compound & symmetry & case & theory & remark & result \\
\hline
the gas-phase oxygen transfer Pt(PF3)3 + N2O → PtO(PF3)3 + N2 & - & - & PW6B95-D3(BJ)//ωB97X-D3(BJ) & the same calculation in ωB97M-V missed its lab check on activation energies; strong spin-orbit coupling is left out; a far lower saddle may exist & enthalpy change from the isolated reactants to the transition state of step 2 of 2 on the S = 1 surface at 298 K 230.0 kJ mol⁻¹ \\
α-cristobalite SiO2(101) with 4.9 single silanols per nm² & - & O atom (in C3H9O5Si; bonded to 2 O) of the adsorbed product of the step O-SiMe(OMe)2* + O3 → O-Si(OMe)2(OOOMe)* (earlier: SiMe(OMe)3 binds at O-H and loses OMe as MeOH), coverage 0.61 per nm² & HSE06 ΔSCF on r2SCAN+rVV10 geometries & its lab check passed, but had no case like this; the product may have lower forms; less sure, as electrons probably drifted into a level that the hole pulls down & E_B(O 1s) (adsorbate-free surface E_vac = 0, calibrated to one experimental line) 540.98 eV; ΔE_B(O 1s) relative to the substrate line 3.02 eV \\
bixbyite In2O3(111) ALD starting surface with 3.4 bridging hydroxyls (OH) per nm² & - & reaction O-ZnMe* + H2O → O-Zn(OH)* + CH4 (co-reactant's ligand exchange; following O-H* + ZnMe2 → O-ZnMe* + CH4; the grafted Zn is bonded to one O and one OH of the surface), 1.78 nm² cell & ωB97M-V//r2SCAN+rVV10 & not checked against measurements & adsorption energy of the reactant before it reacts (negative values mean binding) -1.04 eV; E_rxn (separated products vs. separated reactants) -0.40 eV; E(separated products, best site found) − E(separated reactants) -0.62 eV; reaction energy from separated reactants to adsorbed products, before desorption -0.71 eV; energy of desorption of the gaseous product 0.30 eV \\
NbSi2 & P6222 & C40 structure, in tension along [10-10], other stresses relaxed & DFT-r2SCAN & - & true axial stress σ_t under 1% tensile strain 3.30 GPa; true axial stress σ_t under 2.5% tensile strain 7.77 GPa; true axial stress σ_t under 5% tensile strain 14.0 GPa; true axial stress σ_t under 7.5% tensile strain 18.9 GPa; true axial stress σ_t under 10% tensile strain 22.5 GPa; true axial stress σ_t under 12.5% tensile strain 24.8 GPa \\
a-Si2N2O bearing 1.7 NH2, 3.4 OH and 3.4 NH nm⁻², after adsorption of 5.1 HCl nm⁻² & - & 1.18 nm² cell & r2SCAN+rVV10 & a rebuilt layer, which a real surface needn't reach; one patch of a glass that a learned potential made; the starting surface has a lower form & q_Si from Bader analysis before modification, averaged over surface Si that will bond to 1 added Cl 3.29 e; avg. Bader partial charge, surface Si carrying 1 added Cl, after modification 3.25 e; mean length of the intact back bonds to N, O before the modification (surface Si bonded to 1 Cl of the added atoms) 1.663 Å; mean length of the intact back bonds to N, O after the modification (surface Si bonded to 1 Cl of the added atoms) 1.657 Å \\
one adsorbed ruthenium atom at a step with a triangular microfacet (B type) on the (0001) surface of osmium & - & - & transition-state theory on r2SCAN+rVV10 & this method missed its lab check on barriers; functionals disagree on its spin & Γ_hop per path on the terrace at 25 °C 8100 s⁻¹; Γ_hop per path on the terrace at 100 °C 430000 s⁻¹; Γ_hop per path on the terrace at 250 °C 4e+07 s⁻¹; Γ_hop per path on the terrace at 400 °C 5e+08 s⁻¹ \\
non-crystalline In–Ga–Zn oxide with [In]:[Ga]:[Zn] = 1:4:1 & - & O atom (neighbours Ga at 1.83 Å (which has 4 O), Ga at 1.88 Å (5 O), In at 2.14 Å (5 O)), defect-free, quenched sample 2, 1 eV broadening, energy scale calibrated to ZnO's measured peak & LAK with a full core hole on r2SCAN geometries & such values missed their lab check; a learned potential made the glass & oxygen K-edge XAS onset (0.25 Mb cross-section threshold) 532.20 eV; O K-edge XAS centroid (528–548 eV) 538.78 eV; energy position of peak 1 of 4 in the O K-edge X-ray absorption near-edge structure 533.7 eV; O K-edge XAS peak position (peak 2 of 4) 536.7 eV; O K-edge photoabsorption peak location (no. 3 of 4) 539.1 eV; X-ray absorption peak energy E_p (O K edge, 4th of 4 peaks) 543.1 eV \\
the second transition state in the aqueous cleavage of the Si-C bond of Si(OH)3-CH3 (a cluster model of a low-k organosilicate) by acid hydrolysis with H3O⁺ & - & 2 further explicit waters, etchant at 1 mol/L, dissociative path; at this point: H transfer & ωB97M-V/SMD//B3LYP-D4 & - & Wiberg index of the scissile Si–C bond to the leaving group 0.03; intrinsic atomic orbital partial charge on the central silicon atom 1.98 e; IAO charge q(C) of the leaving atom -0.66 e \\